Computed values

Task: estimate the DD-PBE0 on HSE06 geometries result for a rhodium substitutional on titanium in tetragonal strontium titanium trioxide (charge 0, spin 1/2, about C1 symmetry, nucleus: Sr with 12 O at 2.64 to 2.88 Å, 3.36 Å from the atom with the most spin) (remark: some of the distortion may be the host's own).
Answer: C<sub>Q</sub>(⁸⁷Sr) -5.42 MHz and site spin magnetisation (Voronoi-cell integration) 0.001 electrons